DFT results

[HSE06 hybrid DFT] triclinic Ga7N3Sb2As2 (P1, triclinic): ΔE_mix vs. R3 Ga7N3As4 and R3 Ga7N3Sb4 = 18.48 meV atom⁻¹